Calculated properties

crystal	space group	system	method	remark	result
tetragonal SrMnIrP₂	I-4m2	(100) surface, 5.9 Å slab	r²SCAN	-	density of states within about 0.2 eV of the Fermi energy 0.568 states/eV per atom; spin polarisation of the electronic states near the Fermi level -32.93 %; maximum site-projected spin moment 3.133 μ_B
Ta2WGe3Si3	C2	-	PBEsol	-	density of states within about 0.2 eV of the Fermi energy 0.281 states/eV per atom; shear modulus (VRH average) 137.2 GPa; VRH Young's modulus 331.7 GPa; ν_H 0.209; polycrystalline longitudinal sound velocity 5.925 km/s; transverse sound velocity v_t of the polycrystalline aggregate 3.594 km/s
tetragonal Ti₂Pt₂In	P4/mbm	(100) surface, 3.7 Å slab	HSE06	-	density of states within about 0.2 eV of the Fermi energy 0.804 states/eV per atom
tetragonal Ta₂RuPt	I4/mmm	(100) surface, 4.0 Å slab	HISS+SOC	-	density of states within about 0.2 eV of the Fermi energy 0.703 states/eV per atom
orthorhombic Ti₃Ga	Pmmn	(100) surface, 4.6 Å slab	PBEsol	-	density of states within about 0.2 eV of the Fermi energy 1.673 states/eV per atom
tetragonal In₄SbSe₃	I4/mmm	(100) surface, 11.8 Å slab	r²SCAN	-	density of states within about 0.2 eV of the Fermi energy 0.320 states/eV per atom
MgGeO₃ (magnesium metagermanate)	-	(110)-oriented slab, t ≈ 8 Å, outermost O atoms replaced with Se	PBEsol+D3	-	density of states within about 0.2 eV of the Fermi energy 0.099 states/eV per atom
orthorhombic Ba₂SnBi₂	Immm	(010) surface, 11.1 Å slab	HSE06	-	density of states within about 0.2 eV of the Fermi energy 0.432 states/eV per atom
Sc2Ni2Si	C2/c	(010) surface, 7.5 Å film	r²SCAN	-	density of states within about 0.2 eV of the Fermi energy 0.746 states/eV per atom
tetragonal PdGaAl	I4mm	(100) surface, 8.3 Å slab	PBEsol	-	density of states within about 0.2 eV of the Fermi energy 0.307 states/eV per atom
tetragonal Hf₅Zn	P4/mmm	(110) surface, 8.9 Å slab	r²SCAN	-	density of states within about 0.2 eV of the Fermi energy 1.227 states/eV per atom
AuTe2Cl	Cm	(010) surface, 6.0 Å film	r²SCAN	doubtful	density of states within about 0.2 eV of the Fermi energy 0.317 states/eV per atom